Computed values

Within r2SCAN, O_i (q = 0) in monoclinic Ga7AlAs2Sb6 (space group Cm) (32-atom host supercell) is found to have a calculated widest gap near the Fermi level of 0.541 eV and a calculated gap between filled and empty levels of 0.541 eV. Within PBEsol, monoclinic CuPtCo2O4 (space group P2/m) is found to have a density of states within about 0.4 eV of the Fermi level of 0.463 states/eV per atom and an energy of mixing from PtCoO2 and CuCoO2 in the R-3m structure of 22.30 meV/atom. Within HISS, a slab model of the (101) surface of VMo4Si3 (thickness t ≈ 11 Å (ordered-cell indices), W substitution at the outermost Mo sites) is found to have a density of states within about 0.2 eV of the Fermi level of 0.512 states/eV per atom. tetragonal BaCuCrAs2 (space group I-4m2) was studied in PBEsol, where its bulk modulus equals 63 GPa. As_Se (site 2 of 3) in triclinic Pt5Se6Te4 (space group P-1) (sublattice concentration 1/12) was studied in rVV10, where its substitution energy equals 0.13 eV. Within HSE06, In_Si in tetragonal Ag2CuSiS4 (space group I-4) (sublattice concentration 1/4) is found to have a density of states within about 0.4 eV of the Fermi level of 0.508 states/eV per atom. A neutral In vacancy in InAsO4 (space group I41/amd) (36-atom cell) was studied in r2SCAN, where its largest spin moment on one atom equals 0.656 μB. Ta_Hf (15-fold site) in orthorhombic Hf3AlN (space group Cmcm) (sublattice concentration 1/18) was studied in PET-OMat-S (machine-learned potential), where its substitution energy equals 0.55 eV. Within r²SCAN+D3(BJ), I_Se (next to 3 Ti) in trigonal TiSn2S2Se4 (space group P-3m1) (sublattice concentration 1/16) is found to have a lattice constant a of 3.701 Å, a lattice constant c of 18.39 Å, a mean distance from the doped site to its 3 nearest neighbours of 2.872 Å and a change in volume per atom of 1.612 %. Within rev-vdW-DF2, the (100) facet of orthorhombic InGaPSb (space group Pmm2) (d_slab = 14.7 Å) is found to have an ionization energy of 4.47 eV. A neutral Hf vacancy in Hf2SnGeO8 (space group C2/m) (36-atom cell) was studied in BLYP, where its calculated widest gap near the Fermi level equals 1.870 eV and its calculated gap between filled and empty levels equals 0.080 eV. Within mBEEF, Ga_Al (next to 6 Al and 6 Rh) in hexagonal Rh2Al5 (space group P63/mmc) (sublattice concentration 1/20) is found to have a substitution energy of 0.56 eV.